Computed values

Task: estimate the PW91 result for R8 Si (R-3, No. 148) (biaxially strained by +1% in the (0001) plane).
Answer: computed band-gap energy 0.00 eV
Experimentally, unstrained Si (cubic, Fd-3m) has a band gap of 1.12 eV (298 K).

Q: What does PBE+D3(BJ) give for TiSnS<sub>3</sub>Te (P3m1, No. 156) (biaxially strained by +0.5% in the (0001) plane) (remark: doubtful)?
A: The DOS near E<sub>F</sub> (about ±0.2 eV) is 0.186 states/eV per atom.

Q: What does PBE give for RuCoPtSi6 (Cmmm)?
A: The ΔE<sub>f</sub> is -0.40 eV atom⁻¹.

Task: estimate the r2SCAN result for NaCl-type SnS (remark: doubtful: it includes the strain energy of another functional's geometry).
Answer: total-energy difference E − E_Cmcm 57.16 meV per atom